Crystal & Space group & System & Method & Remark & Result \\
\hline
bare Pt(111) surface & - & Cl atom (in Cl4Ta; bonded to Ta; one of 2 alike) of the adsorbed product of the step TaCl5 → TaCl4* + Cl*, θ = 0.94 nm⁻² & r²SCAN+rVV10 & the program warned about the relaxation's electronic state; the product may have lower forms & bond length Cl-Ta 2.31 Å; height above the adsorbate-free surface's top heavy atom 3.5 Å \\
Mg/Hf co-substituted wurtzite AlN with cation-site fractions of 16.7% Mg and 16.7% Hf & - & (0001) film, +1% biaxial strain, Al32Mg8Hf8N48 SQS cell, homogeneous polarization switching via the h-BN-like structure & r2SCAN meta-GGA & the same calculation in r2SCAN+rVV10 missed its lab check; real films switch at far lower fields & intrinsic coercive field from the path's steepest slope (forward) 20.5 MV/cm; intrinsic coercive field from the path's steepest slope (backward) 19.8 MV/cm \\
V_N–2H complex near the Al2SiO5/GaN(0001) interface & - & Ga-face GaN(0001)/Al2SiO5, interface no. 1, 1.5 Å on the GaN side & r2SCAN meta-GGA & one site in one model; the defect moves or rebonds away from this site; its depth differs with its charge; not checked against measurements & binding energy (positive if bound) relative to 2 separate atoms of interstitial H 5.1 Å into the GaN (Fermi level at the CBM of GaN) 3.75 eV \\
bare TiO2 anatase (101) & - & reaction Ti* + SnCl4(g) → [1 Sn in Ti's place]* + TiCl4(g) at a top Ti atom (originally bonded to 5 O), cell area 1.55 nm² & r²SCAN+rVV10 & not checked against measurements & reaction energy of the conversion 1.57 eV \\
cubic Y2O3 & Ia-3 & F on O's site next to Zr on Y's site, charge +1, spin 1/2, on the Y site with 6 O at a mean 2.28 Å, about C1 symmetry, nucleus: O with 4 Y at 2.24 to 2.31 Å, 4.19 Å from the atom with the most spin & DD-PBE0 on HSE06 geometries & - & isotropic ¹⁷O hyperfine coupling a -9.01 MHz; axial ¹⁷O hyperfine coupling b (A∥ = a + 2b) -2.87 MHz; quadrupole coupling eQVzz/h of ¹⁷O -0.79 MHz; net spin on the atom (in its Voronoi cell) 0.046 electrons \\
Hf2Si & I4/mcm & interstitial Si & r2SCAN meta-GGA & not checked against measurements; a lower path may exist & migration volume (in the basal plane) 0.6 Å³; Vineyard attempt frequency (in the basal plane) 9.4 THz \\
an O vacancy near the interface of SiO2 on the polar faces of 4H-SiC (model 3) & - & 2.3 Å into the amorphous SiO2 from interface 2, the C face, (000-1), of 4H-SiC against SiO2, at a site bonded to 2 Si & r2SCAN meta-GGA & one site in one model; shallow levels aren't counted & stable charge across the gap of 4H-SiC 0.00 e \\
amorphous HfO2 with 6.7 OH per nm², then modified (added HCl: 6.7 per nm²) & - & recoil ejection of H3O from the surface, outward-normal kick to the whole H3O, not covalently bound, O 0.41 Å below the topmost atom, 1.19 nm² surface cell at 0 K & r2SCAN meta-GGA & a learned potential made the glass & mean O-H bond length within the group (before the kick) 1.04 Å; H-O distance at its nearest contact with the surface (before the kick) 1.32 Å; total Bader charge of the group (before the kick) 0.73 e; Bader charge of the kicked O (before the kick) -1.38 e \\
Ce-doped InGaZnO4 (R3m, 11.1% of Zn sites substituted, 1.4×10²¹ cm⁻³) & - & crystal with separate Ga and Zn layers, neutral dopants in a periodic supercell, undoped r2SCAN lattice parameters, without SOC & r2SCAN meta-GGA & not checked against measurements & Fermi level above the conduction band edge (undoped host with as many electrons in jellium) 1.344 eV \\
a bilayer of MoSSe (Se-Mo-S from the bottom) on MoSSe (S-Mo-Se from the bottom) in AbA BcB stacking & - & under a vertical pressure of 4 GPa, sites lettered from the bottom, anions in capitals & rev-vdW-DF2 & not checked against measurements & electrostatic potential step (vacuum above minus below) -79.6 mV; interlayer shear mode of rigid layers 29.8 cm-1; interlayer breathing mode of rigid layers 51.3 cm-1; splitting of the top two valence bands at K 100 meV; mean electrostatic potential at the upper layer's atoms minus the lower's -73.5 mV \\
bixbyite In2O3 & Ia-3 & B dopant on an O site, charge state +5, off-site B (interstitial–vacancy-like), free-carrier scattering neglected, defect concentration 1×10²⁰ cm⁻³ & HSE06 (partly with r²SCAN force constants) + T-matrix and Boltzmann transport & the same calculation in r2SCAN missed its lab check on dopants that give free carriers; the defect's scattering is probably a little low & mean phonon-defect scattering rate from the force-constant change alone (0.5 THz) 0.35 ns⁻¹; mean phonon-defect scattering rate from the force-constant change alone (1 THz) 5.9 ns⁻¹; mean phonon-defect scattering rate from the force-constant change alone (1.5 THz) 32 ns⁻¹; mean phonon-defect scattering rate from the force-constant change alone (2 THz) 120 ns⁻¹; mean phonon-defect scattering rate from the force-constant change alone (3 THz) 210 ns⁻¹; mean phonon-defect scattering rate from the force-constant change alone (4 THz) 180 ns⁻¹ \\
entrance-channel complex of the gas-phase ReCl5 + SiH3N(CH3)2 → Re(N(CH3)2)Cl4 + SiH3Cl exchange reaction & - & in the S = 1 spin state & PBE0-D3(BJ)//ωB97X-D3(BJ) & not checked against measurements; strong spin-orbit coupling is left out & enthalpy at 298 K relative to the separated reactants -74.9 kJ/mol \\
splitting of N2H4* into 2 NH2* on the molybdenum (110) facet bearing an acetylacetonate (acac) adlayer of 2.3 ligands per nm² & - & 1.75 nm² cell, acac: acetylacetonate & optB88-vdW//rev-vdW-DF2 & not checked against measurements; the layer rearranges into a lower form than its reference; the layer has a lower arrangement that the search missed & reaction energy (each species adsorbed separately) -2.25 eV \\
ZrO2, tetragonal, S.G. P42/nmc & - & in-plane lattice fixed to the polar phase's (011) plane at -1% biaxial strain, most stable orientation of this phase & r2SCAN meta-GGA & the same calculation in r2SCAN+rVV10 missed its lab check & energy relative to the polar Pca21 film 26.2 meV per formula unit \\
amorphous phase of In-Ga-Zn-O with 2:1:3 cation stoichiometry & - & In atom (bonded to 5 O; to 6 O without the defect; 2.25 Å from the defect) at an O vacancy (charge 0; the missing O was bonded to 1 In, 1 Ga and 1 Zn; nearest metals Ga at 1.7 Å, Zn at 1.7 Å, In at 2.2 Å, In at 3.0 Å and Zn at 3.3 Å) & r2SCAN meta-GGA & not checked against measurements; a learned potential made the glass; with the core hole its sign may differ & initial-state In 1s binding-energy shift (relative to its element's mean in the defect-free film) 0.49 eV; initial-state In 1s binding-energy shift (relative to the same atom without the defect) 0.43 eV \\
amorphous phase of In-Ga-Zn-O with 2:3:1 cation stoichiometry & - & O atom (bonded to 2 Ga and 1 Zn at 1.81 to 1.98 Å), melt-quench model no. 6, without defects & LAK on r²SCAN geometries & such values missed their lab check; a learned potential made the glass & quadrupole coupling C_Q of ¹⁷O 4.30 MHz \\
gallium zinc oxide (amorphous, 1 Ga per 1 Zn) & - & Zn atom (bonded to 4 O; to 5 O without the defect; 3.79 Å from the defect) at an O vacancy (charge +2; the missing O was bonded to 1 Ga and 2 Zn; nearest metals Zn at 1.9 Å, Ga at 2.4 Å, Zn at 2.4 Å, Ga at 2.7 Å and Zn at 2.8 Å) & r2SCAN meta-GGA & not checked against measurements; a learned potential made the glass; without the cell's charged background, about 0.2 eV higher per unit of positive charge; with the core hole its sign may differ & initial-state Zn 1s binding-energy shift (relative to its element's mean in the defect-free film) 0.60 eV; initial-state Zn 1s binding-energy shift (relative to the same atom without the defect) 0.50 eV \\
tetragonal (P42/nmc) HfO2 co-doped with 6.25 at.% Sc and 6.25 at.% P (cation basis) & - & fully relaxed Hf28Sc2P2O64 supercell, one special quasi-random structure & r²SCAN+rVV10 & not checked against measurements; the tetragonal cell is distorted, and is tetragonal only on average; the cell is held, and may deform if free & mean optical permittivity 4.60 \\
the second transition state in the aqueous cleavage of the Sc-O bond of ScF2(H2O)-OSc(OH)2(H2O) (a cluster model of Sc2O3) by F⁻ & - & 3 further explicit waters, etchant at 1 mol/L, a path on which the metal first binds the new group; at this point: 2 H transfers & ωB97M-V/SMD//B3LYP-D4 & - & Sc-O Wiberg bond order (bond to the leaving group) 0.26; intrinsic atomic orbital charge on the central Sc 1.43 e; intrinsic atomic orbital charge on the leaving O -0.77 e \\
amorphous SiO2 surface model (OH coverage = 4.1 nm⁻²) & - & band of the antisymmetric Si-O stretch of O bonded to two Si (one mode per cell) at the reacting site before the step O-H* + O-SiH3* → (O)2SiH2* + H2 (earlier: SiH3(NiPr2) binds at O-H and loses NiPr2 as HNiPr2), simulation cell of 1.5 nm² & r²SCAN+rVV10 & not checked against measurements; one small patch, and a learned potential made the glass & infrared intensity (per cell, field normal to the surface) 28 km/mol \\
bare Co(0001) surface & - & surface Co atom (bonded to 9 Co, and to W of the adsorbate; 0.1 Å below the adsorbate-free surface's top heavy atom) beside the adsorbed product of the step WF6 → WF5* + F*, θ = 1.19 nm⁻² & PBEsol ΔSCF on r²SCAN+rVV10 geometries & its lab check passed, but had no case like this; its calibration, in a metal, may not carry over; the product may have lower forms; about the mean of a spin-split line & core-level Co 2p3/2 binding energy (from the Fermi level, calibrated to one measured line) 778.63 eV \\
amorphous In-Ga oxide (In:Ga = 1:2) & - & O atom (bonded to 3 In and 1 Ga; 3.68 Å from the defect) at an O vacancy (charge 0; the missing O was bonded to 3 In and 1 Ga; nearest metals In at 1.7 Å, Ga at 2.1 Å, In at 2.3 Å, In at 2.4 Å and Ga at 3.0 Å) & LAK on r²SCAN geometries & such values missed their lab check; a learned potential made the glass & quadrupole coupling C_Q of ¹⁷O 1.38 MHz \\
rhombohedral BaTiO3 & R3m & interstitial Zn & DD-RSH-CAM & a lower state may be missing; a further charge may be stable; this method missed its lab check & highest stable charge 2 e; lowest stable charge 0.00 e \\
substitutional Co at the Al site of the Σ5 (310)[001] symmetric tilt grain boundary in CsCl-type RhAl & - & on the most open Al site of the GB, 1 solute/0.84 nm² & r2SCAN meta-GGA & not checked against measurements & segregation energy from a substitutional site in bulk RhAl (negative if bound) 0.09 eV \\
bare InAs(110) slab & - & etch step ClF3(g) → ClF2 (on 1 As and 1 In) + F (on 1 In) (ClF3 breaking its Cl-F bond), in-plane cell area of 1.57 nm² & HSE06-D3(BJ)//r²SCAN+rVV10 & its k-points omit Γ, so the gap may be too wide & computed gap of the thin slab with its surface states (before the step) 1.99 eV; highest occupied level of the slab (before the step, relative to vacuum) -5.54 eV; lowest unoccupied level of the slab (before the step, relative to vacuum) -3.55 eV; computed gap of the thin slab with its surface states (with the products adsorbed) 1.35 eV \\
a-HfO2 on a-InGa3Zn2O8 & - & added F atom (bonded to 1 Hf at 1.95 Å; 1.0 Å into the amorphous InGa3Zn2O8 from the interface) at an O vacancy with added 2 F (charge 0; 1.4 Å into the amorphous InGa3Zn2O8 from the interface) in a stack & HSE06 hybrid DFT & one small model of the interface; includes a wider rearrangement of the stack & intrinsic-atomic-orbital (IAO) charge of F (ground state) -0.51 e \\
ZrSi2 & Cmcm & vacancy-mediated migration of Ir, replacing Si, paired with a vacancy on the Si sublattice, axis lengths c < a < b & RPBE on r²SCAN geometries & the same calculation in r2SCAN missed its lab check & activation energy of diffusion at a fixed vacancy concentration 1.64 eV \\
Al(EtCp)(CH3)2 adsorbed on Al/Ru-terminated RuAl(110) & - & - & detailed balance with unit sticking on optB88-vdW//rev-vdW-DF2 & the same calculation in rev-vdW-DF2 missed its lab check on binding energies; an adsorbate's ring lies on the surface, and has nearly left its metal & log10 of the desorption rate constant in s⁻¹ (200 °C) -10.2; log10 of the desorption rate constant in s⁻¹ (300 °C) -4.7; log10 of the desorption rate constant in s⁻¹ (400 °C) -0.9 \\
O vacancy with added 2 H near the interface of amorphous Al2O3 on ZnO(11-20) & - & 0.5 Å from interface 1 on the amorphous Al2O3 side & r2SCAN meta-GGA & one site in one model; shallow levels aren't counted; the passivant doesn't stay bonded at the defect & stable charge with the Fermi level at the VBM of ZnO 4 e; stable charge with the Fermi level at the CBM of ZnO 2 e \\
a bilayer of MoSiGeN4 (N-Ge-N-Mo-N-Si-N from the bottom) on MoSiGeN4 (N-Si-N-Mo-N-Ge-N from the bottom) in AbBcBbA CbBaBbC stacking & - & sites lettered from the bottom, anions in capitals & r²SCAN+rVV10 & not checked against measurements & energy relative to AbBcBbA BaAcAaB stacking 37.37 meV per unit cell; interlayer spacing between the facing atomic planes 2.943 Å; interlayer shear mode of rigid layers 11.9 cm-1; interlayer breathing mode of rigid layers 29.7 cm-1 \\
lone Cu adatom on the Ga-alloyed Al(111) surface, with Ga in 25% of top-layer sites & - & - & transition-state theory on RPBE with r²SCAN+rVV10's prefactor & not checked against measurements; the adatom is metastable, as it's lower once it enters or rearranges the surface; the added element's arrangement is assumed; the prefactor is assumed, and may be tenfold off & rate per path of exchange with a surface atom (25 °C) 3e+09 s⁻¹; rate per path of exchange with a surface atom (100 °C) 1.2e+10 s⁻¹; rate per path of exchange with a surface atom (250 °C) 5.6e+10 s⁻¹; rate per path of exchange with a surface atom (400 °C) 1.3e+11 s⁻¹ \\
Ta2N & P-3m1 & random substitution of nitrogen by oxygen, concentration 18% on the nitrogen sublattice, 6.1 per 100 sites overall, frozen ions, orientationally averaged & LDA + Kubo-Greenwood on PBEsol geometries & the extrapolation to zero broadening is over 20% unsure & residual resistivity 19.9 μΩ cm; residual resistivity per defect concentration 3.3 μΩ cm per % of sites \\